Calculations on the band of the symmetric C-H stretch of CH2 bonded to two C (mixed with the C-H stretch of CH2 bonded to two C; the lower in wavenumber of 2 such; one mode per cell) at the reacting site after the step O-H* + Ir(EtCp)(cod) → O-Ir(cod)* + EtCpH (cod = 1,5-cyclooctadiene) on low-cristobalite SiO2(101) (single-silanol coverage: 4.9 nm⁻²) (1.6 nm² surface cell) with rev-vdW-DF2 (remark: not checked against measurements; the product may have lower forms) yield a surface-normal component of the infrared intensity per cell of 22 km/mol.